Computed values

Within HSE06 on r2SCAN geometries, a Zn atom (bonded to 4 O; 3.21 Å from the defect) at an O vacancy holding two H (charge 0; as two H on metals; the missing O was bonded to 2 In and 2 Zn; nearest metals Zn at 2.1 Å, Zn at 2.1 Å, In at 2.2 Å, In at 2.8 Å and Zn at 3.2 Å) in indium zinc oxide (amorphous, 1 In per 5 Zn) (remark: such values missed their lab check; a learned potential made the glass) is found to have a quadrupole coupling C_Q of ⁶⁷Zn of 17.2 MHz.

the oxidation of Ge(SiH3)2(OH)-GeH3 (a cluster analogue of SiGe) at its Ge-Ge linkage by H2O2 in aqueous media (extra explicit H2O: 3, etchant: 1 mol/L, mechanism: one-step oxidation) was studied in ωB97M-V/SMD//B3LYP-D4 (remark: this method missed its lab check), where its Gibbs energy of the transition state relative to the separated reactants (2 Ge-O bonds form, Ge-Ge breaks and O-O breaks, 25 °C) equals 149.0 kJ/mol.

a regular Si-Si bond with added NH near the interface of Si4O5N2 on Si(001) (at a depth of 0.1 Å in amorphous Si4O5N2 from interface 2) was studied in HISS (remark: one site in one model; a metastable level in HSE06; a lower structure may be missing; the same calculation in HSE06 missed its lab check), where its transition level above valence band of Si (+2/+1) equals 0.38 eV.

Within r2SCAN ΔSCF, an In atom (neighbours O at 2.10, 2.11, 2.12 and 2.16 Å; H at 1.99 Å; nearest metal In at 3.09 Å; 1.99 Å from the defect) at an O vacancy holding two H (charge 0; as two H on metals; the missing O was bonded to 4 In; nearest metals In at 2.0 Å, In at 2.2 Å, In at 2.3 Å, In at 2.4 Å and In at 3.3 Å) in a-In2O3 (remark: not checked against measurements; a learned potential made the glass) is found to have a core-level In 3d binding-energy shift (relative to its element's mean in the defect-free film) of 0.31 eV.

Within LAK on r2SCAN geometries, an O atom (bonded to 3 Ga; 2.26 Å from the defect) at interstitial H (charge +1; as a hydroxyl; nearest metals Ga at 2.4 Å, Ga at 2.4 Å, Ga at 2.5 Å, Ga at 2.5 Å and Ga at 2.6 Å) in a-Ga2O3 (remark: such values missed their lab check; a learned potential made the glass) is found to have a quadrupole coupling C_Q of ¹⁷O of 4.80 MHz.

Within r2SCAN on HSE06 geometries, Al(Y)–H(i) in cubic Y2O3 (space group Ia-3) (charge +2, spin 1/2, on the Y site with 6 O at a mean 2.28 Å, about C1 symmetry, nucleus: Y with 6 O at 2.23 to 2.37 Å, 2.25 Å from the atom with the most spin) is found to have a net spin on the atom (in its Voronoi cell) of -0.013 electrons.

tetragonal (P42/nmc) HfO2 with La on 6.25% of the cation sites, compensating vacancies on 1.56% of the O sites and uncompensated vacancies on 3.12% of the O sites (stress-free, one quasi-random Hf30La2O61 cell) was studied in DFT-PBEsol (remark: the same calculation in r2SCAN+rVV10 missed its lab check; the tetragonal cell is distorted, and is tetragonal only on average), where its energy relative to the polar Pca21 phase equals 20.3 meV per formula unit.

Within r2SCAN+rVV10 on rev-vdW-DF2 geometries, an ordered monolayer of the thiol C11H22S (R-SH → RS* + ½ H2, R = undec-10-enyl) on adsorbate-free Ir(111) surface (areal density 5.24 nm⁻², 1-molecule supercell) (remark: not checked against measurements; a thicker slab probably binds a little more strongly) is found to have a reaction energy per molecule (from the uncoated surface and the gas, negative if favourable) of -2.48 eV.

NH3-mediated hydrolytic cleavage of the Si–H bond of SiH3-H in water (3 added explicit waters, c(etchant) = 1 mol/L, associative path instead of the lowest path located) was studied in r2SCAN-D4/SMD//B3LYP-D4 (remark: this method missed its lab check), where its Gibbs energy barrier at 25 °C (largest rise from the reactants or any minimum reached first) equals 75.0 kJ/mol.

One N2 molecule in silicon-rich hydrogenated amorphous silicon nitride (SiN:H) with 13% H (modelled as Si52N56H16) was studied in transition-state theory on r2SCAN+rVV10 (remark: not checked against measurements; the glass is a bond-switching model; for the intact gas, which may also react with the glass; may be too low, as a cell with no path isn't counted; uncertain by an order of magnitude or more; a real film may be far more permeable; in some cells the gas reacts beyond the saddle, or the gas is partly an ion, which semilocal DFT favours), where its log10 of the permeability in mol/(m s Pa) (dilute gas, 25 °C, median over 3 cells) equals -88.9, its log10 of the permeability in mol/(m s Pa) (dilute gas, 200 °C, median over 3 cells) equals -61.8 and its log10 of the permeability in mol/(m s Pa) (dilute gas, 400 °C, median over 3 cells) equals -48.1.

The band of the Si-O stretch of OH bonded to Si (mixed with the motion of the slab's own bonds; the lower in wavenumber of 2 such; one mode per cell) at the reacting site after the step O-SiMe3* + ZrCl4 → O-ZrCl3* + SiMe3Cl (earlier: SiMe3(NMe2) binds at O-H and loses NMe2 as HNMe2) on alpha-cristobalite SiO2 (101) surface carrying 4.9 × 10¹⁴ single silanols/cm² (supercell cross-section 1.6 nm²) was studied in r2SCAN+rVV10 (remark: such values missed their lab check in r2SCAN+rVV10; the product may have lower forms), where its harmonic wavenumber equals 933 cm-1 and its harmonic wavenumber with D in place of H equals 910 cm-1.

N/H anion-codoped Pca21 HfO2, N on 3.12% and H on 3.12% of the anion sublattice (supercell of Hf32O60N2H2, σij = 0 for all components) was studied in DFT (LDA) (remark: not checked against measurements), where its lattice constant a equals 5.176 Å, its lattice constant b equals 4.980 Å and its lattice constant c equals 5.010 Å.